Computed values

* amorphous InGaZnO4 cooled from the melt at 270 K/ps, Zn atom (bonded to 4 O at 1.91 to 2.14 Å), defect-free, melt-quenched sample 2: LAK on r2SCAN geometries (remark: such values missed their lab check; a learned potential made the glass; the sign means little, as η is near 1) C_Q(⁶⁷Zn) 26.3 MHz
* amorphous In-Ga-Zn oxide (In:Ga:Zn = 1:3:6), Zn atom (bonded to 3 O; to 4 O without the defect; 2.29 Å from the defect) at an O vacancy holding one H (charge +1; as H on metal; the missing O was bonded to 1 In, 1 Ga and 1 Zn; nearest metals Ga at 2.0 Å, Zn at 2.3 Å, In at 2.7 Å, Zn at 3.3 Å and Zn at 3.5 Å): HSE06 on r2SCAN geometries (remark: such values missed their lab check; a learned potential made the glass; includes a lasting rearrangement of the glass) C_Q(⁶⁷Zn) 47.1 MHz
* amorphous In-Ga-Zn oxide (In:Ga:Zn = 1:3:2), Zn atom (bonded to 4 O at 1.95 to 2.02 Å), defect-free, quenched sample 5: r2SCAN with semicore states (remark: such values missed their lab check; a learned potential made the glass) C_Q(⁶⁷Zn) 25.5 MHz
* amorphous In-Zn oxide (In:Zn = 1:3), Zn atom (bonded to 4 O; 2.29 Å from the defect) at interstitial H (charge +1; as a hydroxyl; nearest metals Zn at 2.3 Å, Zn at 2.4 Å, Zn at 2.5 Å, Zn at 2.6 Å and Zn at 2.7 Å): HSE06 on r2SCAN geometries (remark: such values missed their lab check; a learned potential made the glass) C_Q(⁶⁷Zn) -24.4 MHz
* amorphous In-Ga-Zn oxide (In:Ga:Zn = 1:1:4), Zn atom (bonded to 4 O; 2.49 Å from the defect) at interstitial H (charge -1; as a hydroxyl; nearest metals Zn at 2.5 Å, Zn at 2.6 Å, In at 2.7 Å, In at 2.8 Å and Zn at 2.9 Å): DFT (r2SCAN) (remark: such values missed their lab check; a learned potential made the glass; it may ionize in a larger cell; metals trap two of the electrons, and in HSE06 such forms are almost never as stable as charge +1) C_Q(⁶⁷Zn) 15.2 MHz, η_Q 0.16
* amorphous indium zinc oxide with an atomic In:Zn ratio of 1:5, Zn atom (neighbours O at 1.98, 1.99 and 2.00 Å; H at 1.71 Å; nearest metal Zn at 3.00 Å; 1.71 Å from the defect) at an O vacancy holding one H (charge -1; as H on metal; the missing O was bonded to 4 Zn; nearest metals Zn at 1.8 Å, Zn at 1.9 Å, Zn at 2.4 Å, Zn at 2.6 Å and Zn at 3.2 Å): DFT (r2SCAN) (remark: such values missed their lab check; a learned potential made the glass; it may ionize in a larger cell; metals trap two of the electrons, and in HSE06 such forms are almost never as stable as charge +1) C_Q(⁶⁷Zn) -12.5 MHz, η_Q 0.51
* amorphous In-Ga-Zn oxide (In:Ga:Zn = 5:1:6), Zn atom (bonded to 4 O at 1.93 to 1.99 Å), defect-free, quenched sample 3: LAK on r2SCAN geometries (remark: such values missed their lab check; a learned potential made the glass) C_Q(⁶⁷Zn) 22.3 MHz
* amorphous Ga-Zn oxide (Ga:Zn = 1:2), Zn atom (bonded to 4 O; 3.48 Å from the defect) at an O vacancy (charge +2; the missing O was bonded to 2 Ga and 2 Zn; nearest metals Zn at 1.6 Å, Zn at 2.1 Å, Ga at 2.4 Å, Ga at 2.9 Å and Zn at 3.1 Å): DFT (r2SCAN) (remark: such values missed their lab check; a learned potential made the glass; includes a lasting rearrangement of the glass) C_Q(⁶⁷Zn) 28.5 MHz, η_Q 0.16
* amorphous Ga-Zn oxide (Ga:Zn = 1:5), Zn atom (bonded to 4 O; 3.84 Å from the defect) at an O vacancy (charge 0; the missing O was bonded to 4 Zn; nearest metals Zn at 1.6 Å, Zn at 1.7 Å, Zn at 1.7 Å, Zn at 1.9 Å and Zn at 3.7 Å): DFT (r2SCAN) (remark: such values missed their lab check; a learned potential made the glass) C_Q(⁶⁷Zn) 20.6 MHz, η_Q 0.80